Simulation summary

| Crystal | Symmetry | System | Functional | Remark | Result |
|---|---|---|---|---|---|
| 2H-WSe2 | - | Sn_{W} | DD-RSH-CAM | - | lowest charge state that is stable -2 e |
| SiCl3OC(CH3)(CHC(CH3)(O))* → acac* + SiCl3* on the Si-terminated IrSi(011) surface (b < a < c) | - | acac: acetylacetonate | RPBE//rev-vdW-DF2 | a lower, chelated state may have been missed | transition-state energy relative to the adsorbed reactant 1.99 eV |
| α-PbO2-type TiO2 with 1 Al for Ti and 1 V for Ti in 8 formula units | - | lowest arrangement found, stress-free, space group C2 | r2SCAN+rVV10 | not checked against measurements; the α-PbO2-type cell's phonons weren't tested | shortest lattice parameter 4.499 Å; second-longest unit-cell edge 4.843 Å; largest lattice constant 5.465 Å; volume per formula unit 29.77 Å3; maximum deviation of the atoms from their ideal crystallographic positions 0.15 Å |
| polar orthorhombic (Pca21) HfO2 with Sr on 3.12% of the cation sites and compensating vacancies on 1.56% of the O sites | - | (111) film at 0% biaxial strain, one quasi-random Hf31SrO63 cell, uniform polarization reversal with oxygen crossing the cation planes, through Pbcm | HSE06 on r2SCAN+rVV10 geometries | not checked against measurements | polarisation switching barrier 187.5 meV per formula unit |
| bare Pt(111) | - | C atom (in C9H9O3Ru; bonded to O and Ru, and to Pt of the surface; one of 2 alike) of the adsorbed product of the step Ru(dmbd)(CO)3 → C9H9O3Ru* + H* (Ru(dmbd)(CO)3 dissociates at a C-H bond of one of the diene's methyls; dmbd = 2,3-dimethylbutadiene), coverage 0.94 per nm² | RPBE ΔSCF on r2SCAN+rVV10 geometries | not checked against measurements; the program warned about the relaxation's electronic state; the product may have lower forms | shift in carbon 1s binding energy, after adding the work function of the surface without adsorbates, from that of carbon bonded to oxygen and ruthenium in Ru(dmbd)(CO)3 vapor -1.48 eV |
| amorphous ternary oxide containing indium and zinc in a mole ratio of 1 to 1 | - | In atom (bonded to 6 O; 3.42 Å from the defect) at an O vacancy (charge 0; the missing O was bonded to 2 In and 1 Zn; nearest metals Zn at 1.7 Å, In at 1.7 Å, In at 2.1 Å, In at 3.2 Å and In at 3.4 Å) | r2SCAN | not checked against measurements; a learned potential made the glass; with the core hole its sign may differ | initial-state ΔBE(In 1s) vs. the In mean in the defect-free film 0.07 eV; initial-state In 1s core-level binding energy shift relative to the same atom in the defect-free structure -0.07 eV |
| amorphous ternary oxide containing indium and zinc in a mole ratio of 5 to 1 | - | In atom (bonded to 4 O; 3.94 Å from the defect) at an O vacancy holding one H (charge +1; as H on metal; the missing O was bonded to 4 In and 1 Zn; nearest metals Zn at 1.9 Å, In at 2.4 Å, In at 2.6 Å, In at 2.8 Å and In at 2.8 Å) | HSE06 on r2SCAN geometries | such values missed their lab check, which had only other elements; a learned potential made the glass | ¹¹⁵In nuclear quadrupole coupling constant (C_Q) 332 MHz |
| MoH2* + H* → MoH* + H2* on the Si-terminated (10-11) surface of hexagonal MoSi2 | - | - | rev-vdW-DF2 | this method puts whole depositions too far uphill; the surface itself rearranges; an adsorbed atom has sunk below the surface | reaction energy with each species adsorbed separately 0.80 eV |
| Si-I | - | (Al_{Si}–v_{Si}) defect complex, charge -2, spin 1/2, about C2h symmetry, nucleus: Si with 3 Si at 2.35 to 2.41 Å and 1 Al at 2.74 Å, with the most spin, mean of 4 alike | PBEsol on HSE06 geometries | the isotropic part lacks core polarization | isotropic part of the ²⁹Si hyperfine tensor -117 MHz; anisotropic part b of the silicon-29 hyperfine interaction (where A∥ = a + 2b) -11.3 MHz |
| single Co adatom on one layer of pseudomorphic Zn on Cu(111) | - | - | RPBE | not checked against measurements; the added element's arrangement is assumed | activation energy for adatom hopping along the easiest direction 0.037 eV |
| gas-phase dissociative electron attachment e⁻ + GaMe2(NMe2) → GaMe2 + NMe2⁻ | - | - | CCSD(T)//ωB97X-D3(BJ) | not checked against measurements | minimum energy thermochemically required for the reaction at 0 K 3.06 eV |
| pristine (110) facet of W | - | ordered monolayer of the phosphonic acid C12H11O3P (R-PO(OH)2 → RPO3H* + ½ H2, R = biphenyl-4-yl), coverage 4.72 molecules nm⁻², 2 per surface cell | optB88-vdW on rev-vdW-DF2 geometries | this kind of calculation missed its lab check; such changes were mostly too negative; noisy by about 0.05 eV | Φ_coated − Φ_uncoated -2.57 eV |
| Mn-substituted Pbca HfO2 (antipolar orthorhombic), Mn/(all cations) = 6.25%, compensating O vacancy site fraction = 3.12% | - | zero stress, one Hf30Mn2O62 special quasirandom structure (SQS) | LDA | not checked against measurements | energy difference from the polar Pca2_1 phase, E − E(Pca2_1) -16.1 meV per formula unit |
| ScAl7N8 (scandium aluminum nitride) | #8 | H_{N}, ordered alloy, site 4b, coordination 3 Al + 1 Sc, mean host bond length 1.91 Å | DD-RSH-CAM | a charge may not be stable | E(+2/+1) - E_VBM 3.43 eV; E_CBM - E(+2/+1) 2.58 eV; E(+1/0) - E_VBM 3.62 eV; E_CBM - E(+1/0) 2.40 eV |
| vapor-phase ligand metathesis of MoO2Br2 with SiH2I2 giving MoO2BrI and SiH2BrI | - | - | PW6B95-D3(BJ)//ωB97X-D3(BJ) | not checked against measurements | enthalpic barrier at 298 K from infinitely separated reactants along the singlet reaction path 83.1 kJ mol⁻¹ |
| amorphous-phase In2O3 | - | In atom (bonded to 5 O and 1 H; to 6 O without the defect; 2.32 Å from the defect) at an O vacancy holding one H (charge +1; as H on metal; the missing O was bonded to 4 In; nearest metals In at 1.9 Å, In at 2.2 Å, In at 2.3 Å, In at 2.5 Å and In at 3.7 Å) | r2SCAN | such values missed their lab check, which had only other elements; a learned potential made the glass | ¹¹⁵In nuclear quadrupole coupling constant (C_Q) 277 MHz; ηQ 0.22 |
| alpha-BeO | - | Zn_{Be}, defect charge q = 0, orientation-averaged | HSE06 (partly with r2SCAN force constants) + T-matrix and Boltzmann transport | the same calculation in r2SCAN missed its lab check | critical defect density nc for a 10% loss of lattice thermal conductivity (LTC) at 300 K 6.7e+18 cm⁻³; critical defect density nc for a 50% loss of lattice thermal conductivity (LTC) at 300 K 8.7e+19 cm⁻³ |
| aqueous-phase hydrolysis of the Si-N linkage by water in the Si(NH2)3-NHCH3 cluster representing SiCN | - | in neat water with 3 additional explicit waters, associative route | PBE0-D3(BJ)/SMD//B3LYP-D4 | this method missed its lab check; ωB97M-V's Si-N barriers are far below those from measured etch rates | Δ‡G at 25 °C (greatest increase from the reactants or any preceding local minimum) 60.7 kJ mol⁻¹; log₁₀(k_TST/s⁻¹) per bond (pure H₂O, 25 °C) 2.2 |
| Al adatom on CuAl(20-1) (C2/m, Al/Cu termination) | - | ideal cut, cell with β = 125° | r2SCAN + transition-state theory with r2SCAN vibrations | this method missed its lab check on pure metals' adatoms; another, rearranged cut of this plane is lower; this ideal face wouldn't be stable in equilibrium | log₁₀(D∥ / cm² s⁻¹) of the defect at 300 °C, parallel to [0-10] -8.7 |
| freestanding (0001)-oriented film of wurtzite ZnO (P63mc, 10 cation layers thick) | - | nothing adsorbed on either face | r2SCAN+rVV10 | not checked against measurements; the relaxation didn't fully converge; unsure, as the film's gap is nearly or fully closed in r2SCAN+rVV10; includes the effect of the field from its faces' net charge | slab energy in excess of the bulk crystal divided by the total area of both surfaces 2.155 J/m2; relative energy (bulk P63mc wurtzite taken as zero) 243.1 meV per cation |
| amorphous In-Ga oxide (In:Ga = 1:1) | - | O atom (bonded to 2 In and 1 Ga; 3.25 Å from the defect) at interstitial H (charge -1; as a hydroxyl; nearest metals In at 2.7 Å, In at 2.7 Å, Ga at 2.9 Å, In at 3.0 Å and In at 3.0 Å) | HSE06 on r2SCAN geometries | such values missed their lab check; a learned potential made the glass; metals trap two of the electrons, and in HSE06 such forms are almost never as stable as charge +1 | ¹⁷O quadrupole coupling C_Q (eQV_zz/h) 5.48 MHz |
| amorphous In-Ga-Zn oxide (In:Ga:Zn = 1:3:2) | - | O atom (bonded to 1 In, 1 Ga and 2 Zn; 3.61 Å from the defect) at an O vacancy holding two H (charge 0; as two H on metals; the missing O was bonded to 1 Ga and 3 Zn; nearest metals Ga at 1.8 Å, Zn at 2.0 Å, Zn at 2.2 Å, Zn at 2.2 Å and Ga at 3.0 Å) | r2SCAN | not checked against measurements; a learned potential made the glass; with the core hole its sign may differ | initial-state ΔBE(O 1s) vs. the O mean in the defect-free film 0.05 eV; initial-state O 1s core-level binding energy shift relative to the same atom in the defect-free structure 0.13 eV |
| reaction Ti(N(CH3)2)* → Ti(CH3NCH2)* + H* on Si-terminated C49-TiSi2(021) (axes a < c < b) | - | - | harmonic transition-state theory on optB88-vdW//rev-vdW-DF2 | the same calculation in rev-vdW-DF2 missed its lab check on barriers; the barrier may be too low, as DFT didn't follow the whole path | log10(kf/s⁻¹) at 200 °C 2.6; log10(kf/s⁻¹) at 300 °C 4.3; log10(kf/s⁻¹) at 400 °C 5.5; 300 °C reverse rate constant per site at unit coverages, log10(k/s⁻¹) 6.4 |
| β-Si3N4 | #176 | (B_{Si}–H_{i}) defect complex, charge -1, spin 1/2, about C1 symmetry, nucleus: Si with 4 N at 1.73 to 1.74 Å, 2.79 Å from the atom with the most spin | HSE06 | this charge is never the stable one | spin-up minus spin-down electron count in the atom's Voronoi cell -0.001 electrons; p-orbital spin population in the atom's PAW sphere -0.001 electrons |
| hydroxylated monoclinic ZrO2(-111) with 4.5 bridging OH nm⁻² | - | reaction Ru(dmbd)(CO)3 → Ru(dmbd)(CO)2* + CO (Ru(dmbd)(CO)3 = tricarbonyl(2,3-dimethylbutadiene)ruthenium), 1.33 nm² periodic slab model | r2SCAN+rVV10 | this method missed its lab check on barriers | ΔE‡ (from the adsorbed state) 1.39 eV; ΔETS (vs. separated reactants) 0.45 eV |
| a regular In-O bond near the interface of amorphous Al2O3 on amorphous InGaZnO4 | - | 2.0 Å into the amorphous InGaZnO4 from interface 1, total charge 0, reaction: In-O + NH3 → In-NH2 + H-O | r2SCAN+rVV10 | one path at one site in one model; the bonds that change differ from those named; an end point may not be fully relaxed; the path dips below its end; not checked against measurements | energy of reaction (final minus initial state) 0.38 eV |
| gas-phase reaction In(NMe2)(OiPr)2 → In(OiPr)2 + NMe2 | - | - | a collision-limit estimate on ωB97M(2)//PBE0-D3(BJ) | not checked against measurements | upper limit of log10 k∞ (k∞ in s⁻¹) at 200 °C -6.5; upper limit of log10 k∞ (k∞ in s⁻¹) at 300 °C -2.0; upper limit of log10 k∞ (k∞ in s⁻¹) at 400 °C 1.2 |
| alpha-Al2O3 | #167 | C_{i}, charge +1, spin 1/2, about C1 symmetry, nucleus: C with 2 O at 1.37 to 1.45 Å and 1 Al at 1.86 Å, part of the defect and with the most spin | r2SCAN on HSE06 geometries | this charge is never the stable one | spin-up minus spin-down electron count in the atom's Voronoi cell 0.727 electrons |
| reaction Al(CH3CH(CH2)CH3)3Br* → Al(CH3CH(CH2)CH3)2Br* + CH3CH(CH2)CH3* on Al-terminated γ-TiAl(110) | - | - | harmonic transition-state theory on optB88-vdW//rev-vdW-DF2 | the same calculation in rev-vdW-DF2 missed its lab check on barriers; no saddle was found on the path | log10(kf/s⁻¹) at 200 °C 9.0; log10(kf/s⁻¹) at 300 °C 9.9; log10(kf/s⁻¹) at 400 °C 10.6; 300 °C reverse rate constant per site at unit coverages, log10(k/s⁻¹) 8.4 |
| o-HfO2 (Pca2₁, polar) with 1.56% of O sites vacant and uncompensated | - | (111) film at +2% biaxial strain, Hf32O63 cell, uniform polarization reversal with oxygen crossing the cation planes, through Pbcm | PBEsol | the same calculation in r2SCAN+rVV10 missed its lab check; real films switch at far lower fields | forward intrinsic coercive field (maximum-slope estimate from the switching path) 17.9 MV/cm; ideal coercive field from the steepest point of the switching energy profile, backward 17.8 MV/cm |
| (010)-oriented 180° domain boundary in polar orthorhombic HfO2, space group Pca2_1 | - | tetragonal pattern unchanged, polar layers kept in register, +2% biaxial strain in the plane normal to the polar axis | LDA on r2SCAN+rVV10 geometries | not checked against measurements | domain wall formation energy per unit area 325.7 mJ/m²; areal energy barrier for the whole domain wall to move by one step, oxygen not leaving its cation tetrahedron 139.8 mJ/m² |
| the (32-51) twin boundary in WC-type WC | - | - | PBEsol + spin-orbit coupling + Landauer transport | the same calculation in r2SCAN missed its lab check on pure metals' clean boundaries; a lower structure may exist | area-normalized resistance 9.84 fΩ m²; average electron reflection coefficient 73.0 %; Landauer–Büttiker conductance per unit area 0.07411 ×10¹⁵ S/m² |